When intermetallic SrYPt2 (space group Amm2) (in the CaYPt2 lattice) is calculated with r2SCAN, the calculated VBM–CBM gap is 0.00 eV.
When Lu2Nb2S3O5 (space group P1) is calculated with HSE06, the calculated VBM–CBM gap is 2.39 eV.